With r2SCAN+rVV10, we obtain for TaMoS4 (Pm) a V_zz(Ta) of -17.0 ×10²¹ V/m², an EFG asymmetry (Ta) of 0.00, a magnitude of e²qQ/h at the Ta site of 1304 MHz, a highest Ta NQR frequency of 279 MHz, a V_zz(Mo) of -6.54 ×10²¹ V/m² and an EFG asymmetry (Mo) of 0.10.